Crystal  Symmetry  Theory  Result
tetragonal Sr-Pt-In compound Sr5Pt2In  I4/mcm  DFT-r2SCAN  imaginary part of the interband dielectric function at 3 eV 5.6; imaginary part of the interband dielectric function at 5 eV 3.8
orthorhombic Sc3CSe2  Immm  DFT-r2SCAN  V/N 17.8 Å³ per atom
monoclinic Y4Ga2O9 (yttrium gallium oxide)  P2_1/c  DFT-r2SCAN  mean net atomic charge of Y from Bader analysis 2.26 e; mean net atomic charge of Ga from Bader analysis 1.90 e; mean net atomic charge of O from Bader analysis -1.43 e
OsC4O4Cl2  C2/c  r²SCAN+rVV10  calculated bandgap 3.26 eV
Ni4CuSb  C2/m  DFT-r2SCAN  unscreened Drude plasma frequency ħω_p 4.83 eV; minimum unscreened plasma energy over polarizations 4.14 eV; lowest-energy plasmon 17.11 eV; localised surface plasmon Q factor (−ε1/ε2) for 633 nm light 0.36; solar absorptance αs (opaque) 37 %; light transmittance τv of a 10 nm layer 32 %
hexagonal V4WS8 (vanadium tungsten sulfide)  P6_3/mmc  DFT-r2SCAN  mean net atomic charge of V from Bader analysis 1.40 e; mean net atomic charge of W from Bader analysis 1.60 e; mean net atomic charge of S from Bader analysis -0.90 e
NbPt3Zn2  P4/mmm  DFT-r2SCAN  n(Nb 4d) per atom summed over filled states 4.2; occupied Nb 4d band centre relative to EF -2.78 eV; n(Pt 5d) per atom summed over filled states 9.1; occupied Pt 5d band centre relative to EF -3.83 eV; n(Zn 3d) per atom summed over filled states 10; occupied Zn 3d band centre relative to EF -7.58 eV
monoclinic Ba-Ca-Ag compound BaCa2Ag2  P2_1/m  DFT-r2SCAN  imaginary part of the interband dielectric function at 3 eV 4.4; imaginary part of the interband dielectric function at 5 eV 2.6